First-principles data

According to PET-OMAD-S+D3(BJ) (machine-learned potential), La2GeBr2 in P-3m1, trigonal (remark: doubtful: it relaxed to a cell whose proportions differ from the given one's by over 8%) has an elastic constant C44 of 28.23 GPa and a Poisson's ratio (Hill average) of 0.317.
At the LAK level, BaPO3 in Fm-3m, cubic shows a calculated smallest direct gap of 2.433 eV.